Calculated properties

We ran ωB97X-D3(BJ) on the gas-phase abstraction Ta(CH3)3Cl2 + CF3 → Ta(CH2)(CH3)2Cl2 + CHF3 and found that its Hirshfeld charge of Ta in the first product is 0.65 e, its d(C–H) of the new bond in the second product is 1.10 Å, its C–H Mayer bond order in the second product (new bond) is 0.99 and its C Hirshfeld charge (product 2) is 0.21 e.